{"formula": "TiSi2(001) (Strukturbericht C54, clean surface)", "case": "Al atom (in C2H6AlCl; bonded to 2 C and Cl, and to 2 Si and 2 Ti of the surface) of reacted AlMe2Cl (inserted into a surface bond), surface coverage 0.64 nm⁻²", "xc": "r2SCAN on r2SCAN+rVV10 geometries", "remark": "the thin slab distorts; the surface is metastable, as it has a lower form; other products may be lower", "Bader charge of Al (ground state) [e]": 2.13, "Bader charge of Al (with the core hole, counting its charge) [e]": 1.34, "adsorbate's gain of Bader electrons with the core hole (which overstates the charge transfer)": 1.41}
{"formula": "tetragonal P42/nmc HfO2 with Y substituting 6.25% of the cation sites and charge-compensating vacancies on 1.56% of the O sites", "case": "on a (001) polar-phase template at +3% epitaxial strain, in its own energetically favored orientation, one Hf30Y2O63 quasirandom configuration", "xc": "DFT-r2SCAN", "remark": "not checked against measurements; the tetragonal cell is distorted, and is tetragonal only on average", "shortest edge of the pseudocubic cell [Å]": 5.075, "middle edge of the pseudocubic cell [Å]": 5.197, "longest edge of the pseudocubic cell [Å]": 5.419}
{"formula": "bare Ru(0001)", "case": "O atom (bonded to 3 Ru of the surface) of adsorbed atomic O, coverage 0.99 per nm²", "xc": "r2SCAN ΔSCF on r2SCAN+rVV10 geometries", "remark": "not checked against measurements", "core-level O 1s binding-energy shift (relative to O bonded to 2 H in gaseous H2O, after adding the adsorbate-free surface's work function) [eV]": -4.53, "initial-state part of the O 1s shift (relative to O bonded to 2 H in gaseous H2O, after adding the adsorbate-free surface's work function) [eV]": 1.92, "final-state (screening) part of the O 1s shift (relative to O bonded to 2 H in gaseous H2O, after adding the adsorbate-free surface's work function) [eV]": -6.45}
{"formula": "reaction Ir(acac)(CO)2(g) + 2 AlCl3(g) + 2 H2(g) → IrAl(s) + Al(acac)Cl2(g) + 2 CO(g) + 4 HCl(g)", "case": "acac: acetylacetonate", "xc": "ωB97M-V with measured sublimation enthalpies and rev-vdW-DF2's formation energy of the solid", "remark": "this method missed its lab check", "reaction enthalpy at 298 K [eV]": 0.37}
{"formula": "amorphous SiBCN with 8 at.% H (Si28B24N54C8H10 model)", "case": "one H2O molecule, lowest-energy interstitial site of one cell, centre 2.28 Å from the nearest pristine host atom, shortest contact with the host O···Si 2.20 Å, static configuration", "xc": "r2SCAN+rVV10", "remark": "the glass is a bond-switching model; for the intact gas, which may also react with the glass", "harmonic wavenumber of the guest with the glass held still (highest mode) [cm-1]": 3740, "harmonic wavenumber of the guest with the glass held still (2nd highest mode) [cm-1]": 3640, "harmonic wavenumber of the guest with the glass held still (3rd highest mode) [cm-1]": 1600, "harmonic wavenumber of the guest with the glass held still (4th highest mode) [cm-1]": 610, "harmonic wavenumber of the guest with the glass held still (5th highest mode) [cm-1]": 500, "harmonic wavenumber of the guest with the glass held still (6th highest mode) [cm-1]": 310}
{"formula": "chlorine-passivated silicon (001) surface with 2×1 periodicity", "case": "reaction GeH2(g) + Cl* → GeH2Cl* (insertion in a surface bond) at a surface Ge atom next to Si, A = 2.36 nm² per surface cell", "xc": "HSE06-D3(BJ)//r2SCAN+rVV10", "remark": "not checked against measurements; a barrierless path may exist", "activation barrier (from the adsorbed state) [eV]": 0.12, "transition-state energy (relative to the separated reactants) [eV]": -0.53, "reverse barrier [eV]": 1.72, "overall barrier (largest rise from any state to a later one) [eV]": 0.12}
{"formula": "non-crystalline SiCN hydrogenated to 39 at.% H (cell formula Si36N22C28H54)", "case": "reaction Si-C + H2S → Si-SH + H-C of one molecule with one Si-C bond, at one 1.89 Å bond picked for a low transition state and for a low product, with the attacked Si bonded to 1 H, 1 N and 2 C, and the leaving C to 1 H and 3 Si at angles of 90°, 110° and 146° to the bond", "xc": "r2SCAN on r2SCAN+rVV10 geometries", "remark": "the same calculation in r2SCAN+rVV10 missed its lab check on reaction energies; the glass is a bond-switching model", "reaction energy (from the free gas and the empty glass, negative if favourable) [eV]": -1.42}
{"formula": "monoclinic (P21/c) ZrO2 with Al on 18.8% of the cation sites and compensating vacancies on 4.69% of the O sites", "case": "stress-free, one quasi-random Zr26Al6O61 cell", "xc": "DFT-HSE06", "remark": "not checked against measurements", "mean optical permittivity": 4.23}
{"formula": "tetragonal HfO2 in P42/nmc with Zr on 25% of cation sites, dopants filling adjacent cation planes in sequence, normal to c of the polar phase", "case": "σ = 0, Hf24Zr8O64 supercell", "xc": "r2SCAN+rVV10", "calculated band gap (counting any defect levels) [eV]": 5.0}
{"formula": "amorphous GaZnO_x (Ga/Zn = 1/1)", "case": "O atom (bonded to 2 Ga and 2 Zn; 3.48 Å from the defect) at interstitial H (charge -1; as a hydroxyl; nearest metals Ga at 2.4 Å, Ga at 2.5 Å, Zn at 2.5 Å, Ga at 2.7 Å and Ga at 2.9 Å)", "xc": "DFT-r2SCAN", "remark": "such values missed their lab check; a learned potential made the glass; metals trap two of the electrons, and in HSE06 such forms are almost never as stable as charge +1; includes a lasting rearrangement of the glass", "quadrupole coupling C_Q of ¹⁷O [MHz]": -4.15, "field-gradient asymmetry η": 0.87}
{"formula": "an isolated pair of neutral Ne and Hg atoms", "case": "lowest electronic state found, spin-unrestricted", "xc": "scalar-relativistic r2SCAN", "expectation value of S² (1.2 Å apart)": 0.00, "expectation value of S² (1.3 Å apart)": 0.00, "expectation value of S² (1.4 Å apart)": 0.00, "expectation value of S² (1.5 Å apart)": 0.00, "expectation value of S² (1.6 Å apart)": 0.00, "expectation value of S² (1.8 Å apart)": 0.00}
{"formula": "gaseous SnMeBr⁻", "case": "doublet, anion of: bromo(methyl)tin", "xc": "ωB97X-D3(BJ)", "Sn-C distance [Å]": 2.220, "Sn-Br distance [Å]": 2.666, "Br-Sn-C angle [degrees]": 92}
{"formula": "[Ta(HPO4)(OH)3(H2O)2] species in an aqueous medium", "case": "octahedral, singlet, ligand bound by 1 phosphoryl O, protonated at phosphoryl O; ligand, in any protonation state: phosphate", "xc": "B3LYP-D4/C-PCM with 12 explicit outer waters", "mean bond length from Ta to the ligand's phosphoryl O [Å]": 2.003, "mean bond length from Ta to hydroxide [Å]": 1.902, "mean bond length from Ta to water [Å]": 2.221, "number of hydrogen bonds donated to the outer waters": 6, "number of hydrogen bonds accepted from the outer waters": 6}
{"formula": "Ni/1H-WSe2 free-standing monolayer with a four-Se vacancy cluster made of two adjacent empty columns (one Ni atom)", "case": "where the atom settles on the sheet", "xc": "r2SCAN+rVV10", "remark": "this method missed its lab check", "distance from the sheet's mid-plane [Å]": 1.72}
{"formula": "clean W(110) surface", "case": "tricarbonyl(trimethylenemethane)ruthenium adsorbed on a full inhibitor layer of butylphosphonic acid (bound by BuPO3H2 → PC4H10O3* + ½ H2; 5.4 per nm²), less one molecule per cell,, A = 1.48 nm² per cell", "xc": "transition-state theory on optB88-vdW//r2SCAN+rVV10", "remark": "not checked against measurements; the reference layer relaxed to a lower form; with estimated vibrations", "log10 of the rate constant of molecular desorption in s⁻¹ (150 °C)": 11.8, "log10 of the rate constant of molecular desorption in s⁻¹ (250 °C)": 12.9}
{"formula": "Σ13 (320)[001] symmetric tilt grain boundary in rock-salt HfN", "xc": "DFT-r2SCAN", "remark": "not checked against measurements", "grain boundary energy [J/m²]": 1.913, "excess volume per area [Å]": 0.48}
{"formula": "amorphous InGaZnO4 of low density (5.24 g/cm³)", "case": "In atom (bonded to 6 O; to 5 O without the defect; 3.13 Å from the defect) at interstitial H (charge -1; as a hydroxyl; nearest metals Ga at 2.5 Å, In at 2.6 Å, In at 2.8 Å, In at 2.8 Å and In at 3.1 Å)", "xc": "DFT-r2SCAN", "remark": "not checked against measurements; a learned potential made the glass; metals trap two of the electrons, and in HSE06 such forms are almost never as stable as charge +1; without the cell's charged background, about 0.2 eV higher per unit of positive charge; with the core hole its sign may differ", "initial-state In 1s binding-energy shift (relative to its element's mean in the defect-free film) [eV]": 0.34, "initial-state In 1s binding-energy shift (relative to the same atom without the defect) [eV]": 0.03}
{"formula": "gas-phase dissociative electron attachment e⁻ + Sn(dmamp) → Sn⁻ + dmamp", "case": "dmamp: 1-dimethylamino-2-methyl-2-propoxo", "xc": "r2SCAN-D4//ωB97X-D3(BJ)", "remark": "not checked against measurements", "thermochemical threshold energy at 0 K [eV]": 2.15}
{"formula": "IrF2(OH)⁺ formation from gas-phase IrF3(OH) (e⁻ + IrF3(OH) → IrF2(OH)⁺ + F + 2e⁻)", "xc": "r2SCAN-D4//ωB97X-D3(BJ)", "remark": "not checked against measurements", "thermochemical threshold energy at 0 K [eV]": 13.70}
{"formula": "CH3Br adsorbed on the N-terminated (10-11) surface of ε-TaN", "xc": "RPBE//rev-vdW-DF2", "remark": "the same calculation in rev-vdW-DF2 missed its lab check on binding energies", "harmonic free energy of adsorption at 10 Pa (200 °C) [eV]": 0.53, "harmonic free energy of adsorption at 10 Pa (300 °C) [eV]": 0.75, "harmonic free energy of adsorption at 10 Pa (400 °C) [eV]": 0.97}
{"formula": "amorphous InZnO_x (In/Zn = 1/1)", "case": "O atom (of those within 4 Å) whose 1s level changes most at interstitial H (charge -1)", "xc": "LAK ΔSCF on r2SCAN geometries", "remark": "not checked against measurements; a learned potential made the glass; some sites may ionize in a larger cell; some sites include a lasting rearrangement of the glass; most sites probably have a lower form", "scatter (1σ) of the core-level O 1s binding-energy shift (over 16 sites) [eV]": 0.33}
{"formula": "gas-phase negative ion formation via e⁻ + AsOCl3 → AsOCl2 + Cl⁻", "xc": "CCSD(T)//ωB97X-D3(BJ)", "remark": "not checked against measurements", "thermochemical threshold energy at 0 K [eV]": -0.58}
{"formula": "the aqueous equilibrium C7H6O3 ⇌ C7H5O3⁻ + H⁺", "case": "ligand, in any protonation state: salicylate", "xc": "ωB97M-V/SMD//B3LYP-D4 with no outer waters and a literature proton hydration energy", "remark": "this method missed its lab check; the method's mean absolute error on like measurements is 3.0 log units", "pKa at 25 °C": 3.0, "standard Gibbs energy of reaction at 25 °C [kJ/mol]": 17.4}
{"formula": "a free-standing (011) film of 8 cation layers cut from polar orthorhombic (Pca21) Hf0.5Zr0.5O2", "case": "polar axis c, Hf and Zr in alternate planes, with 1 × (O²⁻ added on the positive face and O²⁻ taken off on the negative face) per 37 Å² cell", "xc": "r2SCAN+rVV10", "remark": "not checked against measurements; it may have no barrier to the lower form; only metastable", "polar displacement in the film's middle as a share of the bulk's (along the bulk's direction) [%]": 176, "polar displacement of the cations relative to the anions in the film's middle (in-plane magnitude) [Å]": 0.327, "polar displacement of the cations relative to the anions in the film's middle (toward the positive face) [Å]": 0.391}
{"formula": "reaction Ru(CH3NC(CH3)NCH2)(Me-amd)* → Ru(Me-amd)* + CH3NC(CH3)NCH2* on Al-terminated RuAl(100)", "case": "Me-amd: N,N'-dimethylacetamidinate", "xc": "RPBE//rev-vdW-DF2", "remark": "this method puts whole depositions too far uphill", "reaction energy (each species adsorbed separately) [eV]": -0.01}
{"formula": "gas-phase reaction FeCpH(CO)2 → FeH(CO)2 + Cp", "xc": "r2SCAN-D4//PBE0-D3(BJ)", "remark": "not checked against measurements; a ground state's spin is unsure", "bond dissociation enthalpy at 298 K [kJ/mol]": 454.0}
{"formula": "organosilicate glass (SiCOH) with CH2 as a quarter of its bridges (modelled as Si32C16O48H32)", "case": "one Ar atom, at one cell's bottleneck, centred 1.65 Å from the nearest atom of the undisturbed glass, closest contact Ar to H 2.33 Å", "xc": "r2SCAN+rVV10", "remark": "not checked against measurements; the glass is a bond-switching model", "barrier to permeation (highest point of the easiest path through the glass, relative to the free gas) [eV]": 0.31, "barrier to diffusion (highest point of the easiest path through the glass, relative to the lowest site) [eV]": 0.53, "zero-point correction to the barrier to permeation [eV]": 0.02}
{"formula": "second intermediate in the aqueous cleavage of the Si-Ge bond of SiHF2-GeH3 (a cluster model of SiGe) by F⁻", "case": "3 further explicit waters, etchant at 1 mol/L, associative path; at this point: adduct", "xc": "B3LYP-D4/C-PCM", "Si-Ge distance (bond to the leaving group) [Å]": 2.464, "Si-O distance (new bond) [Å]": 2.066, "angle between the new bond and the bond to the leaving group [degrees]": 88}
{"formula": "initial complex formed between ZrF4 and HCOOH in the gas phase before protolytic cleavage to Zr(HCOO)F3 and HF", "case": "spin multiplicity 1", "xc": "PW6B95-D3(BJ)//ωB97X-D3(BJ)", "remark": "not checked against measurements", "enthalpy at 298 K relative to the separated reactants [kJ/mol]": -85.3}
{"formula": "isolated neutral Sc–Te diatomic system", "case": "lowest electronic state found, relative to the separated-atom limit", "xc": "scalar-relativistic Hartree-Fock", "remark": "not checked against measurements", "interaction energy (0.25 Å apart) [eV]": 11157.3, "interaction energy (0.3 Å apart) [eV]": 7233.9, "interaction energy (0.35 Å apart) [eV]": 4880.6, "interaction energy (0.4 Å apart) [eV]": 3431.5, "interaction energy (0.45 Å apart) [eV]": 2499.7, "interaction energy (0.5 Å apart) [eV]": 1870.8}
{"formula": "alpha-quartz SiO2", "sg": "P3221", "case": "vacancy–germanium defect pair (VO–GeSi), charge -1, spin 1/2, about C1 symmetry, nucleus: O with 2 Si at 1.60 to 1.66 Å, 3.45 Å from the atom with the most spin", "xc": "DFT-HSE06", "remark": "a lower, rearranged state exists", "principal ¹⁷O hyperfine value (smallest in size) [MHz]": -30.9, "principal ¹⁷O hyperfine value (middle in size) [MHz]": -31.1, "principal ¹⁷O hyperfine value (largest in size) [MHz]": -36.9, "core-polarization part of the isotropic ¹⁷O hyperfine coupling [MHz]": 0.47}
{"formula": "asymmetric Σ11 (77-1)/(-5-57) [1-10] tilt grain boundary in face-centered cubic aluminum", "xc": "DFT-r2SCAN", "remark": "not checked against measurements", "work of separation [J/m²]": 1.56}